Q: What does r2SCAN+rVV10 give for InNiY in No. 12?
A: The mean density of states in a window of roughly ±0.2 eV centred on E_F is 0.608 states/eV per atom.

Q: What does GAM give for CuV3Sc2 in No. 166?
A: The calculated E_gap is 0.00 eV.

Q: What does PET-OMAD-S (machine-learned potential) give for C15 Cr2Zr ((111) biaxial strain, ε = -1.5%)?
A: The strain energy is 3.335 meV per atom and the direction-averaged in-plane stress σ_ip (positive for tension) is -2.522 GPa.

Q: What does RS-DDH give for ordered Sr0.5Ca0.5O2 in No. 5?
A: The calculated minimum vertical band gap is 6.704 eV.

Q: What does r²SCAN give for GaCdBi2 in Fm-3m (remark: doubtful)?
A: The mean density of states in a window of roughly ±0.2 eV centred on E_F is 0.476 states/eV per atom and the ⟨v_F⟩ is 9.876 10⁵ m/s.

Task: estimate the LDA (VWN) result for Pd3Sn in P63/mmc.
Answer: mean density of states in a window of roughly ±0.2 eV centred on E_F 0.351 states/eV per atom

Q: What does RPA@PBEsol give for AgTi in No. 227 (remark: doubtful: it includes the strain energy of another functional's geometry)?
A: The total energy with respect to the R-3m-ordered phase is 91.13 meV per atom.

Q: What does rev-vdW-DF2 give for Zr2Hf2C3O in No. 166 (at p = 15 GPa)?
A: The mean density of states in a window of roughly ±0.2 eV centred on E_F is 0.287 states/eV per atom.

Q: What does TM give for Zr3Mo5 in Im-3m?
A: The E_f is 0.07 eV/atom.

Q: What does PBEsol give for ordered CuCo2Sn0.75Si0.25 in No. 166 (at p = 8 GPa) (remark: doubtful: the average over energy may be far from the value at the Fermi level itself, and can even change the other way)?
A: The mean density of states in a window of roughly ±0.4 eV centred on E_F is 1.017 states/eV per atom.

Task: estimate the PBEsol result for MnZnF4 in P-1 (remark: not the ground state).
Answer: G_H 27.56 GPa, polycrystalline Young's modulus (Hill) 75.10 GPa, maximum zone-centre phonon frequency ω_max of the modelled cell 473.4 cm⁻¹, maximum spin magnetic moment on a single atom 4.327 μ_B, total energy with respect to the Pnc2-ordered phase 1.213 meV per atom and Voigt-Reuss-Hill Poisson ratio ν_VRH 0.363

Q: What does HISS give for GaAlHf6N in No. 156?
A: The mean density of states in a window of roughly ±0.2 eV centred on E_F is 0.585 states/eV per atom.

Task: estimate the r²SCAN result for Pt4UB in No. 191 ((11-20) biaxial strain, ε = +0.5%) (remark: doubtful).
Answer: V/N 16.4 Å³/atom

Task: estimate the PBEsol result for Li2CaMgI6 in R3 (remark: without LO-TO splitting).
Answer: highest phonon wavenumber at q = 0 (without LO–TO splitting) 260 cm⁻¹

Task: estimate the PET-OMat-S (machine-learned potential) result for ZnAu2MgBa in No. 22 (ordered F222 structure).
Answer: E_f -0.58 eV/atom

Q: What does rVV10 give for SiBi4Se7 in No. 164?
A: The V/N is 28.5 Å³/atom.

Q: What does HSE06 give for Cs2PbF2I4 in I4/mmm (remark: doubtful)?
A: The harmonic average of the effective mass of holes over crystal directions is 0.846 m₀.

Q: What does HSE06 give for Cd5Sr in No. 216 (remark: without LO-TO splitting)?
A: The highest phonon wavenumber at q = 0 (without LO–TO splitting) is 161 cm⁻¹.

Q: What does PET-OMAD-S+D3(BJ) (machine-learned potential) give for AlO in No. 44 ((010) biaxial strain, ε = -1%)?
A: The strain energy is 2.224 meV per atom and the direction-averaged in-plane stress σ_ip (positive for tension) is -2.456 GPa.

Task: estimate the MACE-MPA-0 (machine-learned potential) result for Mg3SiO in No. 221.
Answer: V/N 15.4 Å³/atom

Task: estimate the HSE06 result for TaK3Se3Te in No. 36.
Answer: calculated E_gap 2.56 eV

Task: estimate the optB86b-vdW result for ZnScInO4 in No. 160 ((0001) biaxial strain, ε = +1%).
Answer: harmonic average of the effective mass of holes over crystal directions 2.278 m₀

Q: What does PBEsol give for In2ScTe4 in No. 74?
A: The V/N is 32.7 Å³/atom.

Q: What does HSE06 give for NiY6Ge2 in No. 189 ((10-10) biaxial strain, ε = +2%)?
A: The calculated E_gap is 0.00 eV.